At the SevenNet-0 (machine-learned potential) level, trigonal Nb2TiSi2C5 [P3m1, No. 156] (remark: without LO-TO splitting) shows an ω_max(Γ) of 808 cm-1.